Computed values

Crystal  System  Theory  Remark  Result
deprotonation of [Sn(HO2)(OH)3(H2O)2] to [Sn(HO2)(OH)4(H2O)]⁻ and H⁺ in aqueous solution  ligand, in any protonation state: peroxide  ωB97M-V/SMD//B3LYP-D4 with 12 explicit outer waters  this method missed its lab check; the method's mean absolute error on like measurements is 1.6 log units  negative base-10 logarithm of the acid dissociation constant at 25 °C 4.0; standard Gibbs free energy change for the reaction at 25 °C 23.0 kJ/mol
aqueous-phase deprotonation [Au(NH3)3(H2O)]³⁺ → [Au(NH3)3(OH)]²⁺ + H⁺  -  PBE0-D3(BJ)/SMD//B3LYP-D4 with no outer waters and a literature proton hydration energy  the same calculation in ωB97M-V/SMD missed its lab check; the method's mean absolute error on like measurements is 4.1 log units  negative base-10 logarithm of the acid dissociation constant at 25 °C -9.3
the aqueous equilibrium [HfCl(OH)(H2O)6]²⁺ ⇌ [HfCl(OH)2(H2O)4]⁺ + H2O + H⁺  -  PBE0-D3(BJ)/SMD//B3LYP-D4 with 12 explicit outer waters  the same calculation in ωB97M-V/SMD missed its lab check; the method's mean absolute error on like measurements is 2.2 log units  negative base-10 logarithm of the acid dissociation constant at 25 °C -2.3
deprotonation of [WO2F2(H2O)2] to [WO2F2(OH)(H2O)]⁻ and H⁺ in aqueous solution  -  DLPNO-CCSD(T)/CBS//B3LYP-D4 plus ωB97M-V/SMD solvation with no outer waters and a literature proton hydration energy  the same calculation in ωB97M-V/SMD missed its lab check; the method's mean absolute error on like measurements is 4.4 log units  negative base-10 logarithm of the acid dissociation constant at 25 °C 1.7
reaction [Ba(HO2)(H2O)8]⁺ ⇌ [Ba(HO2)(OH)(H2O)6] + H2O + H⁺ in aqueous solution  ligand, in any protonation state: peroxide  LC-ωPBE-D3(BJ)/SMD//B3LYP-D4 with no outer waters and a literature proton hydration energy  the same calculation in ωB97M-V/SMD missed its lab check; the method's mean absolute error on like measurements is 4.1 log units  negative base-10 logarithm of the acid dissociation constant at 25 °C 16.9
the aqueous equilibrium [Co(C2HO4)(H2O)5]⁺ ⇌ [Co(C2O4)(H2O)4] + H2O + H⁺  ligand, in any protonation state: oxalate  r²SCAN-D4/SMD//B3LYP-D4 with no outer waters and a literature proton hydration energy  the same calculation in ωB97M-V/SMD missed its lab check; the method's mean absolute error on like measurements is 4.0 log units  negative base-10 logarithm of the acid dissociation constant at 25 °C -2.2
the aqueous equilibrium [Ru(C4H4O6)(H2O)4]⁺ ⇌ [Ru(C4H3O6)(H2O)3] + H2O + H⁺  ligand, in any protonation state: L-tartrate  LC-ωPBE-D3(BJ)/SMD//B3LYP-D4 with no outer waters and a literature proton hydration energy  the same calculation in ωB97M-V/SMD missed its lab check; the method's mean absolute error on like measurements is 4.1 log units  negative base-10 logarithm of the acid dissociation constant at 25 °C -2.1
H⁺ dissociation from aqueous [GeCl4(OH)(H2O)]⁻ to form [GeCl4(OH)2]²⁻  -  ωB97M-V/SMD//B3LYP-D4 with no outer waters and a literature proton hydration energy  this method missed its lab check; the method's mean absolute error on like measurements is 4.1 log units  negative base-10 logarithm of the acid dissociation constant at 25 °C 2.8; standard Gibbs free energy change for the reaction at 25 °C 15.8 kJ/mol
solution-phase equilibrium [PtCl(H2O)3]⁺ ⇄ [PtCl(OH)(H2O)2] + H⁺ (solvent: water)  -  DLPNO-CCSD(T)/CBS//B3LYP-D4 plus ωB97M-V/SMD solvation with no outer waters and a literature proton hydration energy  the same calculation in ωB97M-V/SMD missed its lab check; the method's mean absolute error on like measurements is 4.4 log units  negative base-10 logarithm of the acid dissociation constant at 25 °C 0.7
solution-phase equilibrium [Ni(C6H5O2)(H2O)4]⁺ ⇄ [Ni(C6H4O2)(H2O)4] + H⁺ (solvent: water)  ligand, in any protonation state: catecholate  LC-ωPBE-D3(BJ)/SMD//B3LYP-D4 with no outer waters and a literature proton hydration energy  the same calculation in ωB97M-V/SMD missed its lab check; the method's mean absolute error on like measurements is 4.1 log units; a structure keeps a stray imaginary mode  negative base-10 logarithm of the acid dissociation constant at 25 °C 7.8
aqueous equilibrium [Zn(C4H5O6)(H2O)4]⁺ + H2O ⇌ [Zn(C4H4O6)(H2O)5] + H⁺  ligand, in any protonation state: L-tartrate  ωB97M-V/C-PCM//B3LYP-D4 with no outer waters and a literature proton hydration energy  the same calculation in ωB97M-V/SMD missed its lab check  negative base-10 logarithm of the acid dissociation constant at 25 °C -1.3
solution-phase equilibrium [Zn(C6H5O2)(H2O)4]⁺ ⇄ [Zn(C6H4O2)(H2O)4] + H⁺ (solvent: water)  ligand, in any protonation state: catecholate  r²SCAN-D4/SMD//B3LYP-D4 with 12 explicit outer waters  the same calculation in ωB97M-V/SMD missed its lab check; the method's mean absolute error on like measurements is 2.6 log units  negative base-10 logarithm of the acid dissociation constant at 25 °C 6.2
reaction [Pd(H2O)4]²⁺ ⇌ [Pd(OH)(H2O)3]⁺ + H⁺ in aqueous solution  -  r²SCAN-D4/SMD//B3LYP-D4 with no outer waters and a literature proton hydration energy  the same calculation in ωB97M-V/SMD missed its lab check; the method's mean absolute error on like measurements is 4.0 log units  negative base-10 logarithm of the acid dissociation constant at 25 °C -2.5
reaction [Ga(H3SiO4)(H2O)5]²⁺ ⇌ [Ga(H3SiO4)(OH)(H2O)4]⁺ + H⁺ in aqueous solution  ligand, in any protonation state: silicate  r²SCAN-D4/SMD//B3LYP-D4 with 12 explicit outer waters  the same calculation in ωB97M-V/SMD missed its lab check; the method's mean absolute error on like measurements is 2.6 log units  negative base-10 logarithm of the acid dissociation constant at 25 °C 2.4
the aqueous equilibrium [Pd(OH)3(H2O)3]⁺ ⇌ [Pd(OH)4(H2O)2] + H⁺  -  r²SCAN-D4/SMD//B3LYP-D4 with 12 explicit outer waters  the same calculation in ωB97M-V/SMD missed its lab check; the method's mean absolute error on like measurements is 2.6 log units  negative base-10 logarithm of the acid dissociation constant at 25 °C 2.2
deprotonation of [Ag(HSO4)(H2O)3] to [Ag(SO4)(H2O)3]⁻ and H⁺ in aqueous solution  ligand, in any protonation state: sulfate  DLPNO-CCSD(T)/CBS//B3LYP-D4 plus ωB97M-V/SMD solvation with no outer waters and a literature proton hydration energy  the same calculation in ωB97M-V/SMD missed its lab check; the method's mean absolute error on like measurements is 4.4 log units; a structure keeps a stray imaginary mode  negative base-10 logarithm of the acid dissociation constant at 25 °C 2.8